DFT results

Compound & Space group & Method & B0 [GPa] \\
\hline
W4B3 & C2/m & r2SCAN & 331 \\